monoclinic gallium sesquioxide, (100) plane strained biaxially by +1% by PET-OMat-S (machine-learned potential) → energy difference ΔE with respect to the unstrained lattice 1.535 meV atom⁻¹, average in-plane stress (tensile positive) 2.171 GPa
cubic potassium hexabromostannate(IV), (001) plane strained biaxially by -0.75% by MACE-MPA-0+D3(BJ) (machine-learned potential) → energy difference ΔE with respect to the unstrained lattice 0.180 meV atom⁻¹, average in-plane stress (tensile positive) -0.129 GPa
InS (Pnnm), +4.5% shear strain between [100] and [001] by PBEsol → energy difference ΔE with respect to the unstrained lattice 2.975 meV atom⁻¹, σ_shear 0.913 GPa
Cu2AuIn2 (P3m1), biaxially strained by +2% in the (10-10) plane, cell otherwise fixed by PET-OMAD-S (machine-learned potential) → energy difference ΔE with respect to the unstrained lattice 9.122 meV atom⁻¹, average in-plane stress (tensile positive) 3.958 GPa
manganese(II) chromite (I4_1md), biaxially strained by +3% in the (100) plane, cell otherwise fixed by PBEsol (remark: doubtful) → energy difference ΔE with respect to the unstrained lattice 21.34 meV atom⁻¹
AgCuAl3 (P3m1), -2.4% biaxial strain in the (0001) plane, other dimensions held by PET-OMat-S (machine-learned potential) → energy difference ΔE with respect to the unstrained lattice 13.46 meV atom⁻¹, average in-plane stress (tensile positive) -5.802 GPa
ordered Ge0.9Si0.1 (I-4m2), applied [001]–[100] shear of +1.2% by Tersoff (force field) → energy difference ΔE with respect to the unstrained lattice 0.676 meV atom⁻¹, σ_shear 0.808 GPa
lanarkite (Pb2SO5), -2% strain applied along the [010] axis by MACE-MPA-0 (machine-learned potential) → energy difference ΔE with respect to the unstrained lattice 1.123 meV atom⁻¹, tension-positive uniaxial stress -1.076 GPa
YNbO4 (P21/c), +2.4% uniaxial strain along [001], other dimensions held by PET-OMAD-S (machine-learned potential) → energy difference ΔE with respect to the unstrained lattice 5.979 meV atom⁻¹, tension-positive uniaxial stress 6.093 GPa
ordered Zr0.5Ti0.5Cl4 (P2), (001) plane strained biaxially by +1% by r²SCAN+D3(BJ) → energy difference ΔE with respect to the unstrained lattice 0.252 meV atom⁻¹, average in-plane stress (tensile positive) 0.400 GPa
Bi2SSeTe (R3m), -0.5% biaxial strain in the (0001) plane by PBE+D3(BJ) → energy difference ΔE with respect to the unstrained lattice 0.384 meV atom⁻¹, average in-plane stress (tensile positive) -0.415 GPa
bismuth oxyselenide (I4/mmm), -0.8% strain applied along the [001] axis by PBE+D3(BJ) → energy difference ΔE with respect to the unstrained lattice 0.459 meV atom⁻¹, tension-positive uniaxial stress -0.849 GPa